{"formula": "KBa4F10", "sg": "I4/m", "xc": "DFT-HSE06", "max abs(m) in F atomic spheres [μB]": 0.13}
{"formula": "BrCl5PtTl2", "sg": "No. 107", "xc": "r²SCAN+rVV10", "electron DOS effective mass [m_0]": 0.65, "effective density of states in the conduction band at 300 K [cm^-3]": 1.3e+19, "gap to the next-higher conduction band [eV]": 1.02, "hole effective mass m_p* [m_0]": 1.7, "DOS effective mass m*_DOS (holes) [m_0]": 14, "effective density of states in the valence band at 300 K [cm^-3]": 1.3e+21}
{"formula": "Ba4GeSb", "sg": "No. 62", "xc": "DFT-r2SCAN", "largest spin magnetic moment in an atom-centered sphere [μB]": 0.07}
{"formula": "Pd(NO3)2", "sg": "P21/c", "xc": "r²SCAN+rVV10", "number of 4d electrons per palladium atom in filled states": 8.6, "mean energy of the filled palladium 4d states measured from the valence band edge [eV]": -1.75, "number of 2p electrons per nitrogen atom in filled states": 1.8, "mean energy of the filled nitrogen 2p states measured from the valence band edge [eV]": -9.02, "number of 2p electrons per oxygen atom in filled states": 4.4, "mean energy of the filled oxygen 2p states measured from the valence band edge [eV]": -4.67}